DFT results

With r2SCAN meta-GGA, we obtain for CdPbSeTe [R3m] a hole effective mass (harmonic mean over directions) of 0.478 m₀.